Q: What does DFT-PBEsol give for neutral hydrogen at an interstitial site in rhombohedral Pd2Y3 (R-3, #148) (30-atom simulation cell)?
A: The density of states N(E) averaged over approximately E_F ± 0.4 eV is 0.948 states/eV per atom.

Task: estimate the HISS result for a neutral nickel-site vacancy (site 1 of 3) in orthorhombic Ni5V3 (Pbam, #55) (32-atom simulation cell).
Answer: density of states N(E) averaged over approximately E_F ± 0.4 eV 0.558 states/eV per atom

Q: What does r2SCAN+SOC give for a neutral zirconium-site vacancy in cubic Bi3Zr4 (I-43d, #220) (28-atom simulation cell)?
A: The density of states N(E) averaged over approximately E_F ± 0.4 eV is 0.722 states/eV per atom.

Task: estimate the DFT-PBEsol result for a neutral hafnium-on-tantalum antisite defect (site 1 of 5) in monoclinic C8HfTa7 (P2/m, #10) (32-atom simulation cell).
Answer: density of states N(E) averaged over approximately E_F ± 0.4 eV 0.292 states/eV per atom

Q: What does HSE12s give for a cadmium dopant on a gold site in tetragonal Ag2AuSn (I-4m2, #119) (site fraction 1/8)?
A: The density of states N(E) averaged over approximately E_F ± 0.4 eV is 0.258 states/eV per atom.

Q: What does rev-vdW-DF2 give for Hf4Ni7PdSn4 (P-43m)?
A: The density of states N(E) averaged over approximately E_F ± 0.4 eV is 0.538 states/eV per atom.

Task: estimate the r2SCAN+D3(BJ) result for a chlorine dopant on a fluorine site (site 5 of 6) in triclinic As2AuF12 (P-1, #2) (site fraction 1/24).
Answer: density of states N(E) averaged over approximately E_F ± 0.4 eV 0.162 states/eV per atom

Task: estimate the DFT-PBEsol result for Ni substituting for Cu in Sr3Cu2Zn2As4 (P-3m1) (1 in 6).
Answer: density of states N(E) averaged over approximately E_F ± 0.4 eV 0.122 states/eV per atom

Q: What does SCAN+rVV10 give for tetragonal Co2IrTa2 (P4/mbm, #127)?
A: The density of states N(E) averaged over approximately E_F ± 0.4 eV is 0.810 states/eV per atom.

Q: What does DFT-HSE06 give for a calcium dopant on a magnesium site (4-fold site) in hexagonal Ag4Mg6Y (P-6m2, #187) (site fraction 1/18)?
A: The density of states N(E) averaged over approximately E_F ± 0.4 eV is 0.388 states/eV per atom.

Task: estimate the r2SCAN+D3(BJ) result for Ag substituting for Cu in Ba2Pd6CuP (R-3m) (1 in 4).
Answer: density of states N(E) averaged over approximately E_F ± 0.4 eV 0.363 states/eV per atom

Q: What does DFT-HSE06 give for C substituting for N in LaN2 (I4/mmm) (4.17% C) (remark: doubtful: the cells may differ in a second way, such as a distortion that only some of them made, so their differences needn't come from the stated change)?
A: The density of states N(E) averaged over approximately E_F ± 0.4 eV is 0.335 states/eV per atom.

Task: estimate the DFT-PBEsol result for neutral hydrogen at an interstitial site in orthorhombic NTiZr2 (Immm, #71) (36-atom simulation cell).
Answer: density of states N(E) averaged over approximately E_F ± 0.4 eV 0.727 states/eV per atom

Task: estimate the DFT-r2SCAN result for monoclinic GaLa2Ru2 (C2/c, #15).
Answer: density of states N(E) averaged over approximately E_F ± 0.4 eV 0.564 states/eV per atom, isotropic shear modulus μ (Hill approximation) 26.42 GPa, modulus of elasticity (Hill average) 71.74 GPa, ν_VRH 0.358, polycrystalline longitudinal elastic wave velocity v_l 3.797 km s⁻¹ and transverse acoustic velocity v_T in polycrystalline form 1.787 km s⁻¹

Q: What does OFR2 give for tetragonal MgPt6Y (P4/mmm, #123)?
A: The density of states N(E) averaged over approximately E_F ± 0.4 eV is 0.740 states/eV per atom.

Q: What does DFT-HSE06 give for a tantalum dopant on a barium site in trigonal barium disilicide (x_Ta = 5.56%)?
A: The density of states N(E) averaged over approximately E_F ± 0.4 eV is 0.281 states/eV per atom.

Q: What does HISS give for cubic AuInLaSr (F-43m, #216)?
A: The density of states N(E) averaged over approximately E_F ± 0.4 eV is 0.534 states/eV per atom.

Q: What does DFT-r2SCAN give for a neutral gallium-site vacancy (site 1 of 3) in tetragonal Ba2Ga4PdZn3 (P-4m2, #115) (30-atom simulation cell)?
A: The density of states N(E) averaged over approximately E_F ± 0.4 eV is 0.452 states/eV per atom.

Task: estimate the r2SCAN+SOC result for tetragonal Ca6LaTe8 (I4/mmm, #139).
Answer: density of states N(E) averaged over approximately E_F ± 0.4 eV 0.323 states/eV per atom

Task: estimate the rVV10 result for a neutral Al vacancy (12-fold site) in AgGa4Al3 (P-1) (32-atom cell).
Answer: density of states N(E) averaged over approximately E_F ± 0.4 eV 0.395 states/eV per atom

Q: What does BEEF-vdW give for tetragonal AgAuPdSc (I-4m2, #119)?
A: The density of states N(E) averaged over approximately E_F ± 0.4 eV is 0.427 states/eV per atom.

Q: What does r2SCAN+SOC give for a bismuth dopant on a germanium site (site 2 of 3) in monoclinic BaGe3Sr (C2/c, #15) (site fraction 1/18)?
A: The density of states N(E) averaged over approximately E_F ± 0.4 eV is 0.385 states/eV per atom.

Q: What does DFT-r2SCAN give for a neutral platinum-site vacancy (site 2 of 3) in orthorhombic AgPt5Zn6 (Cmmm, #65) (36-atom simulation cell)?
A: The density of states N(E) averaged over approximately E_F ± 0.4 eV is 0.227 states/eV per atom.

Q: What does DFT-PBEsol give for cubic AlSe8W4 (F-43m, #216)?
A: The density of states N(E) averaged over approximately E_F ± 0.4 eV is 0.558 states/eV per atom.

Task: estimate the GAM result for monoclinic CuGe4La2Ni (C2, #5).
Answer: density of states N(E) averaged over approximately E_F ± 0.4 eV 0.418 states/eV per atom

Q: What does DFT-HSE06 give for trigonal Sc5Te3 (P-31m, #162)?
A: The density of states N(E) averaged over approximately E_F ± 0.4 eV is 0.605 states/eV per atom.

Q: What does r2SCAN+SOC give for orthorhombic Al3Cu2Sr (Cmcm, #63)?
A: The density of states N(E) averaged over approximately E_F ± 0.4 eV is 0.217 states/eV per atom.

Q: What does DFT-PBEsol give for a neutral titanium-on-iron antisite defect in cubic FeIrTi2 (Fm-3m, #225) (32-atom simulation cell)?
A: The density of states N(E) averaged over approximately E_F ± 0.4 eV is 0.724 states/eV per atom, the electron spin polarization in an energy window around E_F is 28.01 %, the total spin magnetic moment of the cell is 3.383 Bohr magnetons and the maximum atom-resolved spin moment is 0.934 Bohr magnetons.

Task: estimate the DFT-r2SCAN result for a neutral indium-site vacancy (site 3 of 3) in orthorhombic In5Sc3 (Cmmm, #65) (32-atom simulation cell).
Answer: density of states N(E) averaged over approximately E_F ± 0.4 eV 0.611 states/eV per atom

Task: estimate the DFT-HSE06 result for a magnesium dopant on a calcium site (8-fold site) in tetragonal Ca2GaIr2Si (P4mm, #99) (site fraction 1/8).
Answer: density of states N(E) averaged over approximately E_F ± 0.4 eV 0.288 states/eV per atom

Task: estimate the DFT-r2SCAN result for tetragonal InIr2U2 (P4/mbm, #127).
Answer: density of states N(E) averaged over approximately E_F ± 0.4 eV 1.287 states/eV per atom, electron spin polarization in an energy window around E_F 45.89 % and maximum atom-resolved spin moment 1.814 Bohr magnetons

Q: What does MS1 give for monoclinic Ag2Al7Y3 (C2/m, #12)?
A: The density of states N(E) averaged over approximately E_F ± 0.4 eV is 0.342 states/eV per atom.